hexagonal LaGdNi4Ga2 (P-6m2); PET-OMat-S (machine-learned potential) (remark: without LO-TO splitting); highest zone-center phonon 238 cm-1
tetragonal PtPd2Tl (P4/mmm); PET-OMat-S (machine-learned potential) (remark: without LO-TO splitting); highest zone-center phonon 168 cm-1
tetragonal ZrAgGe2 (P4/nmm); HSE03 (remark: without LO-TO splitting); highest zone-center phonon 223 cm-1
Ru3Ga2B2 (Cmmm); DFT-PBEsol (remark: without LO-TO splitting); highest zone-center phonon 812 cm-1
orthorhombic CoRhAg14 (Cmmm); PET-OMat-S (machine-learned potential) (remark: without LO-TO splitting); highest zone-center phonon 180 cm-1
orthorhombic ScTaO4 (Cmmm); DFT-PBEsol (remark: without LO-TO splitting); highest zone-center phonon 813 cm-1
CaZrO3 (Amm2); DFT-r2SCAN (remark: without LO-TO splitting); highest zone-center phonon 617 cm-1
rhombohedral IrCo2NiAl4 (R-3m); MACE-MPA-0 (machine-learned potential) (remark: without LO-TO splitting); highest zone-center phonon 341 cm-1
tetragonal Pb2SeTe (P4/mmm); DFT-PBEsol (remark: without LO-TO splitting); highest zone-center phonon 89 cm-1
tetragonal Rb2TlAlCl6 (P4/mmm); PET-OMat-S (machine-learned potential) (remark: without LO-TO splitting); highest zone-center phonon 553 cm-1
cubic ScNi2Cd (Fm-3m); DFT-PBEsol (remark: without LO-TO splitting); highest zone-center phonon 239 cm-1
hexagonal Sc6RuS2 (P-62m); MACE-MPA-0 (machine-learned potential) (remark: without LO-TO splitting); highest zone-center phonon 252 cm-1